According to RPBE, MoTiN in Pmn2_1 (remark: doubtful: it includes the strain energy of another functional's geometry) has a formation energy of -0.78 eV per atom. At the PET-OMat-S (machine-learned potential) level, CuAl3 in R-3m shows a formation energy of -0.07 eV per atom. According to PET-OMat-S (machine-learned potential), ordered W0.25Mo0.75Se2 in Pm (remark: doubtful: it includes the strain energy of another functional's geometry) has a formation energy of -0.51 eV per atom. At the rev-vdW-DF2 level, MoPtSe4 in C2/m shows a formation energy of -0.27 eV per atom. According to PBEsol, AuBiSe2 in P3m1 has a formation energy of 0.02 eV per atom. According to PBE, Ni2PdSn in Fm-3m has a formation energy of -0.21 eV per atom. According to revPBE, GeHfO4 in P2_1/c (remark: doubtful: it includes the strain energy of another functional's geometry) has a formation energy of -2.28 eV per atom. At the PBE level, CdZnSSe in Pmm2 shows a formation energy of -0.67 eV per atom.